Calculated properties

- BiSbS3 [P2_1/m]: LDA (VWN) effective mass of electrons 0.19 m_0
- ordered TlCl0.5Br0.5 [R-3m]: r2SCAN (remark: doubtful) effective mass of electrons 0.32 m_0
- ZnCdV2O7 [C2]: PBEsol effective mass of electrons 1.87 m_0
- ZrPtS2Se2 [Pm]: LDA (remark: doubtful) effective mass of electrons 0.58 m_0
- Ca12N4As3P [Pm]: PBE effective mass of electrons 0.37 m_0
- Zr2SnPtS8 [C2/m]: GFN1-xTB (tight binding) (remark: doubtful: it relaxed to a cell whose proportions differ from the given one's by over 8%) effective mass of electrons 0.79 m_0
- Na2TiMoO6 [R3]: revPBE effective mass of electrons 1.13 m_0
- ordered AcOBr0.25Cl0.75 [I4mm]: r2SCAN effective mass of electrons 0.52 m_0
- ordered Ge2Sn0.5Si0.5N4 [Pm]: PBEsol effective mass of electrons 0.27 m_0
- K2TlLi3I3Br3 [Cm]: rev-vdW-DF2 effective mass of electrons 0.70 m_0
- SnSi2HfO8 [Pmmm]: PBE effective mass of electrons 0.45 m_0
- Hf2TiSnO8 [Immm]: optB88-vdW effective mass of electrons 0.77 m_0
- Ba2SrHf2TiO9 [Cmmm]: PBE+U effective mass of electrons 0.73 m_0
- Mg3Hg3SeS5 [Cm]: AM05 effective mass of electrons 0.10 m_0
- ordered GaSe0.5S0.5 [P6_3mc]: PBE+D3(BJ) effective mass of electrons 0.16 m_0
- Li3PSeS3 [Cm]: LDA (remark: doubtful) effective mass of electrons 1.71 m_0
- SrHCl [P4/nmm]: WC effective mass of electrons 0.57 m_0
- CsRb2TaO8 [I-42m]: r2SCAN effective mass of electrons 1.26 m_0
- 3R-MoSe2 [R3m]: r²SCAN+rVV10 effective mass of electrons 0.62 m_0; vs measured: MoSe2 (P63/mmc): electron mass = 0.8 m_e (monolayer)
- ordered Sn0.25Si0.5Ge0.25O2 [C2]: r2SCAN effective mass of electrons 0.60 m_0
- KAg2SbTe4 [I-42m]: PBEsol (remark: doubtful: the gap is so narrow that the bands may be inverted) effective mass of electrons 0.46 m_0
- Cs2LiGaH6 [P-3m1]: LDA effective mass of electrons 0.39 m_0
- ordered MoSe1.5Te0.5, two-dimensional crystal: PBEsol effective mass of electrons 0.63 m_0
- MgCdZnTe3 [P63mc]: PBE effective mass of electrons 0.10 m_0